DFT results

Within DFT-PBE, the (101) surface of CeRuB2 (space group Pnma) is found to have an E_vac − EF of 2.55 eV.

In experiments on Rh (Fm-3m), the work function is 4.7 eV. The (10-12) face of hcp Rh was studied in DFT-PBE, where its E_vac − EF equals 4.81 eV.

The (001) face of KYNi4Ge4 (space group No. 123) (no spin) was studied in DFT-r2SCAN, where its E_vac − EF equals 1.17 eV.

The (001) face of CaCoSi (space group No. 129) (no spin) was studied in DFT-PBE, where its E_vac − EF equals 2.63 eV.

Within DFT-PBE, the (001) face of CsRuAs (space group No. 129) is found to have an E_vac − EF of 1.85 eV.

Within DFT-r2SCAN, the (110) face of L21 Cu2ZrAl is found to have an E_vac − EF of 4.38 eV.

Within r2SCAN+rVV10, the (100) face of Pd2Pt2SeS3 (space group No. 115) is found to have an E_vac − EF of 5.64 eV.

The (0001) face of Ta4Hg2C3 (space group No. 164) was studied in DFT-r2SCAN, where its E_vac − EF equals 4.60 eV.

The (110) face of Ca3SiO (space group No. 221) was studied in DFT-PBE, where its E_vac − EF equals 1.82 eV.

Within DFT-r2SCAN, the (010) face of Ru2Si (space group No. 62) is found to have an E_vac − EF of 4.81 eV.

The (211) face of LaPt (space group No. 221) was studied in DFT-r2SCAN, where its E_vac − EF equals 2.71 eV.

Within DFT-r2SCAN, the (100) face of PrNiH3 (space group No. 63) (no spin) is found to have an E_vac − EF of 2.90 eV.

The (10-10) surface of Zr5Sn4 (space group P63/mcm) was studied in DFT-r2SCAN, where its E_vac − EF equals 4.38 eV.

Within DFT-PBE, the (0001) face of BaLu9 (space group No. 187) is found to have an E_vac − EF of 2.30 eV.

Within DFT-PBE, the (110) face of WPt (space group No. 123) is found to have an E_vac − EF of 4.67 eV.

Within DFT-r2SCAN, the (103) face of RaNiSi (space group No. 62) (no spin) is found to have an E_vac − EF of 3.02 eV.

Within DFT-PBE, the (111) face of CrB-type ZrSi is found to have an E_vac − EF of 4.10 eV.

The (100) surface of KLaPt4 (space group F-43m) was studied in r2SCAN+rVV10, where its E_vac − EF equals 2.59 eV.

The (110) surface of CsIr2Si2 (space group Fddd) was studied in DFT-r2SCAN, where its E_vac − EF equals 3.12 eV.

The (110) face of Ba2CaPd2 (space group No. 127) was studied in DFT-r2SCAN, where its E_vac − EF equals 2.43 eV.

Within DFT-PBE, the (10-11) surface of LaSi2 (space group P6/mmm) is found to have an E_vac − EF of 3.81 eV.

Within r2SCAN+rVV10, the (210) face of SrRhGa (space group No. 198) is found to have an E_vac − EF of 3.26 eV.

Within DFT-PBE, the (021) face of YSn2 (space group No. 63) is found to have an E_vac − EF of 4.21 eV.

The (10-12) face of YbCuSb (space group No. 194) was studied in DFT-r2SCAN, where its E_vac − EF equals 3.73 eV.

The (001) face of RaBaCuSi (space group No. 59) was studied in DFT-r2SCAN, where its E_vac − EF equals 2.28 eV.

The (010) surface of YMgNi (space group Cmcm) (no spin) was studied in DFT-PBE, where its E_vac − EF equals 3.47 eV.

Within r2SCAN+rVV10, the (210) face of Zr5Te4 (space group No. 87) is found to have an E_vac − EF of 3.55 eV.

Within DFT-r2SCAN, the (11-20) face of BaAg2 (space group No. 191) is found to have an E_vac − EF of 2.90 eV.

Within DFT-PBE, the (100) face of La3Si2 (space group No. 127) is found to have an E_vac − EF of 2.46 eV.

Within DFT-PBE, the (101) face of L10 PdCd is found to have an E_vac − EF of 4.45 eV.

The (0001) face of Ca2Hf5Be12 (space group No. 166) was studied in DFT-r2SCAN, where its E_vac − EF equals 3.33 eV.

The (311) face of Li3Pd (space group No. 225) was studied in DFT-r2SCAN, where its E_vac − EF equals 2.77 eV.